Calculated properties

## Si4CGe3 (P-4m2, no. 115), arsenic replacing germanium (AsGe) (site 1 of 2), 1 out of 12
PBEsol results
substitution energy: 0.0 eV

## MgScCrS4 (Imma, no. 74), neutral scandium-on-magnesium antisite defect (ScMg), 28-atom cell, chemical potentials of the pure elements
optB88-vdW results
remark: doubtful: it includes the strain energy of another functional's geometry
E_form: -0.5 eV

## LiCaTlSn (F-43m, no. 216)
PBEsol results
calculated bandgap: 0.0 eV

## CoCuC8N12 (Cmmm, no. 65)
PBEsol+SOC results
remark: not the ground state; doubtful
largest on-site spin moment: 0.976 μB

## ordered Cu2ZnSn0.5Ge0.5Se4 (Amm2, no. 38)
MACE-MPA-0 (machine-learned potential) results
speed of sound (shear waves, polycrystal): 2.015 km/s
Debye temperature from elastic constants: 235.7 K

## CaAu2Zn5 (Immm, no. 71), (100) face, t_film = 9.5 Å
vdW-DF-C09 results
remark: doubtful: it includes the strain energy of another functional's geometry
E_surf: 1.4 J/m^2

## ordered In0.5Ga1.5Te5 (Cm, no. 8)
r²SCAN+D3(BJ) results
volume per atom: 33 Å³/atom

## V2CGe (R3m), (11-20) surface, 4.4 Å film
r2SCAN results
work function φ: 4.1 eV

## In3Al3P5As (P1), Si substituting for In (site 2 of 3), 1 in 6
HSE06 results
remark: doubtful
calculated widest band gap in the vicinity of the Fermi level: 1.530 eV
net spin magnetization integrated over the cell: 0.000 μB
largest on-site spin moment: 0.000 μB

## Ta4W3Ir (Pmmm, no. 47)
PBEsol results
K0: 273 GPa

## Mn4AlSnC2 (P-6m2, no. 187), neutral carbon vacancy (VC), 32-atom cell, chemical potentials of the pure elements
r²SCAN+rVV10 results
remark: not the ground state
E_form: 0.6 eV

## TaNbN2 (P-62m), (10-10) surface, 5.9 Å film
r²SCAN+SOC results
remark: doubtful
DOS near EF (about ±0.2 eV): 0.570 states/eV per atom

## Ag3AuSn4 (Cmce)
r2SCAN results
DOS near EF (about ±0.4 eV): 0.340 states/eV per atom
mixing energy relative to AuSn and AgSn in the P63/mmc structure: -6.385 meV/atom

## RuIr7 (Fm-3m, no. 225)
PBEsol results
DOS near EF (about ±0.4 eV): 0.934 states/eV per atom

## Mg2ZnN2 (C2/m, no. 12)
PBEsol results
isotropic shear modulus μ (Hill approximation): 42.00 GPa
polycrystalline Young's modulus (Hill): 109.5 GPa
Voigt-Reuss-Hill Poisson ratio ν_VRH: 0.303
vL (polycrystal): 6.449 km/s
speed of sound (shear waves, polycrystal): 3.427 km/s

## Ti5Mo3C2N2 (C2, no. 5), neutral molybdenum vacancy (VMo) (next to 1 C and 2 N), 36-atom cell, chemical potentials of the pure elements
LDA results
remark: doubtful: it includes the strain energy of another functional's geometry
E_form: 3.1 eV

## UTi2O6 (C2/m), Bi substituting for Ti, 1 in 8
PBEsol results
substitution energy: 5.9 eV

## YPtPdIn (P-3m1, no. 164), neutral platinum vacancy (VPt), 32-atom cell, chemical potentials of the pure elements
AM05 results
remark: doubtful: it includes the strain energy of another functional's geometry
E_form: 1.8 eV

## LaRuSi2 (P21/m), (010) surface, 10.2 Å film
r2SCAN results
work function φ: 3.6 eV

## NiSn2 (Pnma), (100) surface, 10.1 Å film
OFR2 results
remark: doubtful: it includes the strain energy of another functional's geometry
E_surf: 0.9 J/m^2

## half-Heusler TiIrAs (F-43m), (110) surface, 8.3 Å film
HISS+SOC results
E_vac − E_VBM: 4.5 eV

## cubic barium fluoride (Fm-3m, no. 225), (110) face, t_film = 8.7 Å
HSE06 results
avg. NN distance rNN: 2.592 Å
z_max − z_min of the slab's atomic positions: 6.449 Å
minimum interatomic distance: 2.562 Å

## CBiO3 (R-3m)
r²SCAN+D3(BJ) results
volume per atom: 13 Å³/atom

## ZnAlGaSiAs4 (I-4)
PBEsol results
calculated bandgap: 1.1 eV